* orthorhombic perovskite PrInO<sub>3</sub>, Mg on the Pr site: r2SCAN with HSE06 band edges (remark: 4f levels left out) transition level above valence band (0/-1) 0.77 eV, transition level below conduction band (0/-1) 3.44 eV